DFT results

RhSb, (001) film, about 10 Å thick, with Bi for the outermost Sb by HISS (remark: doubtful) => WF 4.49 eV
Hf-Fe-Sn compound HfFe6Sn6 (P6/mmm) by r²SCAN (remark: not the ground state) => cell volume per atom 17.1 A^3/atom
ZrTa2WC4 (I-4m2) by PET-MAD-S 1.6 (machine-learned potential) => elastic tensor component C44 88.73 GPa, Hill-averaged Poisson ratio 0.276, longitudinal sound speed in the polycrystalline material 6.051 km/s, polycrystalline transverse sound velocity 3.366 km/s, Debye temperature from elastic constants 497.4 K
Ba4CaMg3Ge4 (Pm) by r²SCAN => ΔHf -0.61 eV atom⁻¹
calcium magnesium oxide (Ca3MgO8) (R-3) by SevenNet-l3i5 (machine-learned potential) => K0 81 GPa
Au-In-Bi compound Au12In3Bi (Amm2) by r²SCAN => unit cell dimension a 4.715 Å, lattice constant b 12.47 Å, lattice parameter c 10.37 Å
Fe-Co-Pt-Ni compound Fe2Co2PtNi (P-3m1), (10-10) face, thickness t = 3.5 Å by r²SCAN => DOS near EF (about ±0.2 eV) 0.613 states/eV per atom, spin polarization around the Fermi energy -39.43 %, maximum atom-resolved spin moment 3.204 Bohr magnetons
Sr-Mg compound SrMg4 (I4/m), (1 1 0) face, thickness t = 20.3 Å by BLYP => WF 3.26 eV
W-Mo-Co compound W2MoCo3 (Pmm2) by r²SCAN => unit cell dimension a 2.671 Å, lattice constant b 3.537 Å, lattice parameter c 8.238 Å
Ru-Al compound RuAl2 (Fddd), (1 0 0) face, thickness t = 8.2 Å by SevenNet-l3i5 (machine-learned potential) => γ_surf 1.88 J m-2
palladium bismuth arsenide (PdBiAs) (P213), (0 0 1) face, thickness t = 9.5 Å by HSE06 => theoretical E_gap 0.00 eV
Zr-Sc-Ir-Co compound Zr2ScIr6Co3 (C2/m) by LDA => DOS near EF (about ±0.4 eV) 1.223 states/eV per atom, spin polarization around the Fermi energy -15.95 %, maximum atom-resolved spin moment 0.480 Bohr magnetons
TiCrSiN (R3m), (11-20) face, thickness t = 8.7 Å by GAM => DOS near EF (about ±0.2 eV) 0.575 states/eV per atom, spin polarization around the Fermi energy 14.37 %, maximum atom-resolved spin moment 3.332 Bohr magnetons
β-dichromium nitride by LDA => DOS near EF (about ±0.4 eV) 1.056 states/eV per atom
Sc2NbPt9 (P4/mmm) by HSE06 => DOS near EF (about ±0.4 eV) 0.300 states/eV per atom
Ti-Ru-Ag-Al compound TiRuAgAl (I-4m2), Ag_Ti⁰ defect, cell size N_atoms = 36 by r²SCAN => average outward displacement of the defect's nearest neighbors 0.028 Å, largest displacement of a host atom 0.200 Å